DFT results

Compound	Symmetry	Case	experiment	Method	Bulk modulus [GPa]
cubic Pb₂AgAu	Fm-3m	-	-	MACE-MPA-0 (machine-learned potential)	51
tetragonal RuNb	P4/mmm	-	-	PET-OMat-S (machine-learned potential)	225
cubic perovskite CaNbO3	Pm-3m	-	-	PBE	179
hexagonal YN	P6₃/mmc	relaxed from P63/mmc	-	PBE	129
VHI	P63/mmc	-	-	PET-OMat-S (machine-learned potential)	39
cubic HfPbO₃	-	-	HfPbO3 (orthorhombic perovskite, Pbam): bulk modulus = 142 GPa	PBEsol+U	182
orthorhombic SnSiO₄	Cmmm	using the SnGeO₄ cell parameters	-	PET-OMat-S (machine-learned potential)	137
monoclinic InCoNb₂S₂	Pm	-	-	PET-OMat-S (machine-learned potential)	134
cubic InNi₂Sc	Fm-3m	-	-	PBE	119
rhombohedral Al₄P₃As	R3m	-	-	PBEsol	83
hexagonal CdTaSe₂	P-6m2	-	-	rev-vdW-DF2	44
hcp Fe	P63/mmc	-	Fe (bcc, Im-3m): bulk modulus = 160 GPa	PET-MAD-S 1.6 (machine-learned potential)	268
orthorhombic W₂NbHfSi₄	Pmm2	-	-	PET-OMat-S (machine-learned potential)	171
rhombohedral NiRu₃Li₄O₈	R-3m	-	-	PET-OMat-S (machine-learned potential)	109
monoclinic Al₂ScYO₆	P2₁/c	-	-	SevenNet-l3i5 (machine-learned potential)	134
orthorhombic Ge₇Si₃	Imm2	-	-	SevenNet-l3i5 (machine-learned potential)	75
Pt3Cd7	Im-3m	-	-	PET-OMAD-S (machine-learned potential)	89
orthorhombic GeTeO₄	Cmmm	-	-	MACE-MPA-0+D3(BJ) (machine-learned potential)	175
HfAg3C	Pm-3m	-	-	LDA	160
trigonal ZnCu₂SiO₄	P-3m1	-	-	SevenNet-l3i5 (machine-learned potential)	152
tetragonal GaB₂P₃	I-4m2	-	-	PET-OMAD-S (machine-learned potential)	127
cubic SnNiZr	F-43m	using the ZrPtSn cell parameters	-	PBEsol	71
pyrite-type ZnS₂	-	-	-	PBE	70
rhombohedral ZnMgSe₂	R-3m	-	-	vdW-DF-cx	72